Formula, Symmetry, Case, Method, Computed smallest direct gap [eV]
NaLiCdTiO4, I-4, (001) in-plane biaxial strain of +1.5%, M08-SO, 7.796